{"compound": "B₁₃C₃N₁₂", "space_group": "P6̄", "method": "r2SCAN", "formation energy [eV per atom]": -1.09}
{"compound": "K₂MnBAsO₆", "space_group": "P2₁", "method": "r2SCAN+U", "formation energy [eV per atom]": -2.09}
{"compound": "Ti₉Si₁₂Se₂S", "space_group": "Imm2", "method": "r2SCAN", "formation energy [eV per atom]": -0.76}
{"compound": "CeGaO₃", "space_group": "Pnma", "method": "r2SCAN+U", "formation energy [eV per atom]": -3.04}